Computed values

crystal; system; theory; remark; segregation energy from the same sort of site in bulk NiAl (negative if bound) (most stable site) [eV]
substitutional P on the Al site at the Σ5(210)[001] symmetric tilt grain boundary of CsCl-type NiAl; 1.36 solutes per nm² of boundary; RPBE; not checked against measurements; -0.95